Calculated properties

GW (G0W0 from r2SCAN) gives MgCd2WN4 in I-42m (on the lattice of MgZn2WN4) a calculated lowest direct band-gap energy E_dir of 3.893 eV.
GGA-PBEsol gives BaHfAu₂Ga₂ intermetallic in Amm2, no. 38 an atomic volume of 22 Å3/atom.
r2SCAN+rVV10 gives TiSTe in P-3m1 an atomic volume of 23 Å3/atom.
r²SCAN predicts that FeCuAl intermetallic in P4/nmm, no. 129 has a frequency of the lowest Γ-point optical mode (negative values denote imaginary frequencies) of 134.2 cm⁻¹.
r²SCAN gives GaCuOS in R-3m, no. 166 (using the ScCuOS cell parameters) an avg. NN distance r_NN of 2.164 Å and a mean distance d_avg of the 4 nearest atoms from the Ga site of 2.097 Å.
r²SCAN gives Si₄GeSn₃ in Cm, no. 8 (ε_[100] = -1%, uniaxial) a cell parameter a of 8.260 Å, a b of 8.284 Å, a c of 5.943 Å, a mass per unit volume of 4.419 g/cm3, an avg. NN distance r_NN of 2.481 Å and a shortest Sn nearest-neighbour distance of 2.569 Å.
r2SCAN+D3(BJ) gives CdAsSe3 in R-3 (on the lattice of CdPSe3) a calculated lowest direct band-gap energy E_dir of 1.502 eV.
GGA-PBEsol predicts that HgSb₂Se₂Cl₂ in C2/m, no. 12 has an atomic volume of 27 Å3/atom.
r²SCAN gives SrAc₂S₂H₄ in I4/mmm, no. 139 a ΔH_f of -1.4 eV atom⁻¹.
LDA predicts that hafnium zirconium nitride (Hf₃ZrN) in Pm-3m, no. 221 (remark: without LO-TO splitting) has an ω_max(Γ) of 519 cm⁻¹.
HSE06 gives HgCdSe2 in R3m (on the lattice of HgZnSe2) a calculated band gap of 0.6 eV.
HSE06 predicts that Ca₂Au₂AsP in P3m1, no. 156 (+5.4% [0001]/[11-20] shear strain) has a strain energy of 4.809 meV per atom and a τ of 1.360 GPa.